Computed values

[r²SCAN] Ni3AgSn3 in Cm, No. 8, constrained to the Ni3CuSn3 lattice: density of states within about 0.2 eV of the Fermi energy = 0.489 states/eV per atom
[GGA-PBEsol] SrAlGe in P-6m2, No. 187: density of states within about 0.2 eV of the Fermi energy = 0.409 states/eV per atom, Fermi-surface average of vF = 5.994 10⁵ m/s
[DFT-LDA] rocksalt NpS, +1.6% isotropic strain within the (001) plane: density of states within about 0.2 eV of the Fermi energy = 3.362 states/eV per atom, Fermi-surface average of vF = 1.017 10⁵ m/s, spin polarization around the Fermi energy = 79.55 %, highest spin magnetic moment among all atomic sites = 3.371 Bohr magnetons; vs experimental value: unstrained NpS (Fm-3m): ordered moment 0.9 μB (for Np, 4.2 K)
[HSE] Mo3NP in Cmcm, No. 63: density of states within about 0.2 eV of the Fermi energy = 0.560 states/eV per atom
[HSE12s] PtV2S6 in C2/m, at 3 GPa: density of states within about 0.2 eV of the Fermi energy = 0.128 states/eV per atom
[GGA-PBEsol] Zr3AlO in Cmcm, No. 63, +1% isotropic strain within the (001) plane: density of states within about 0.2 eV of the Fermi energy = 0.565 states/eV per atom, elastic strain energy = 2.556 meV per atom, mean in-plane normal stress in the tension-positive convention = 2.462 GPa
[DFT-LDA] BaAlTe2F in P4/mmm, No. 123: density of states within about 0.2 eV of the Fermi energy = 0.211 states/eV per atom
[GGA-PBEsol] DyCu2Si2 in I4/mmm, No. 139, -1% uniaxial deformation along [001]: density of states within about 0.2 eV of the Fermi energy = 1.624 states/eV per atom, spin polarization around the Fermi energy = -83.77 %, highest spin magnetic moment among all atomic sites = 4.652 Bohr magnetons, elastic strain energy = 0.960 meV per atom, uniaxial stress (tension positive) = -1.656 GPa; vs experimental value: unstrained DyCu2Si2 (I4/mmm): ordered moment 8.3 μB (for Dy)
[rSCAN] rocksalt YTe: density of states within about 0.2 eV of the Fermi energy = 0.571 states/eV per atom, Fermi-surface average of vF = 8.000 10⁵ m/s
[GGA-PBEsol] L11 AgSbTe2: density of states within about 0.2 eV of the Fermi energy = 0.272 states/eV per atom, Fermi-surface average of vF = 7.155 10⁵ m/s, polycrystalline shear modulus in the Voigt-Reuss-Hill approximation = 21.39 GPa, aggregate Young's modulus Y (VRH) = 57.50 GPa, relative total energy (Cmmm phase taken as zero) = -80.07 meV per atom, polycrystalline Poisson's ratio ν (Hill average) = 0.344
[DFT-LDA] Ti2CoAg in I4/mmm, No. 139: density of states within about 0.2 eV of the Fermi energy = 1.256 states/eV per atom, highest spin magnetic moment among all atomic sites = 0.000 Bohr magnetons
[GAM] CaPdAl2Ge in I4mm, No. 107: density of states within about 0.2 eV of the Fermi energy = 0.224 states/eV per atom